First-principles data

BaGa2O4 in Cmc21 by HSE06 -> calculated band gap 4.93 eV